r2SCAN+rVV10 predicts that Rb3K2InBr6 (C2/m) has a calculated energy gap of 3.45 eV.
r2SCAN+U shifted to the HSE06 gap predicts that Na2MgCrF7 (Imma) has a n (E ∥ a, λ = 589 nm) of 1.43, a n_b(589 nm) of 1.42 and a n_c(589 nm) of 1.42.
r2SCAN + SOC predicts that SrB₂O₄ (Cc) has a hole-band spin splitting of 4 meV and a conduction-band spin splitting of 0.00 meV.
r2SCAN+rVV10 predicts that Ti₂Te₃Se (Pm) has a small-sphere absorption in water over the 400–700 nm range of 14 μm²/μm³ and a small-sphere absorption in water over the 700–1350 nm range of 6.4 μm²/μm³.